Computed values

the reaction Rh(CH2CHCH2)(CO)2* → Rh(CO)2* + CH2CHCH2* on Al/Rh-terminated RhAl(110) precovered with 4.0 C2H5 per nm² (1.01 nm² cell) was studied in rev-vdW-DF2 (remark: this method missed its lab check on clean surfaces' barriers; DFT didn't follow the whole path), where its transition-state energy relative to the gas-phase reactant equals -0.97 eV and its ΔE_TS relative to the clean surface (gas-phase reference for both) equals 1.45 eV.
Within PBEsol ΔSCF on r²SCAN+rVV10 geometries, a surface O atom (bonded to H and Si, and to Mg of the adsorbate; 0.5 Å below the adsorbate-free surface's top heavy atom) beside the adsorbed product of the step O-Mg(EtCp)* + O3 → O-Mg(EtCpO3)* (earlier: Mg(EtCp)2 binds at O-H and loses EtCp as EtCpH) on α-cristobalite SiO2(101) with 4.9 single silanols per nm² (coverage 0.61 per nm²) (remark: its lab check passed, but had no case like this; the product may have lower forms) is found to have an O 1s core ionization energy (relative to the vacuum level of the surface with no adsorbate, calibrated using one experimental peak) of 538.16 eV and an E_B(O 1s) − E_B(substrate O 1s) of 0.22 eV.
An N atom (bonded to 2 H and N, and to Cu of the surface) of intact adsorbed tBuNHNH2 on bare Cu(111) (coverage 1.14 per nm²) was studied in r²SCAN ΔSCF on r²SCAN+rVV10 geometries (remark: its lab check passed, but had no case like this), where its N 1s binding energy (referenced to the Fermi level, calibrated to one measured line) equals 400.82 eV.
Ti-segregated Ir(111)/wz-AlN(000-1) coincidence interface, N-terminated (one solute atom per 0.77 nm², matched at 4:3 surface cells, rotated by 30°, AlN strained by 1% and 1%) was studied in RPBE (remark: the same calculation in r2SCAN missed its lab check; an idealized interface, with no sites tried inside the AlN; the fracture surfaces are metastable; includes a transfer of charge that parted faces wouldn't have), where its Rice-Wang embrittlement energy per solute atom, signed negative for embrittlers and positive for cohesion enhancers, solute ending up on the AlN fracture surface equals -2.39 eV.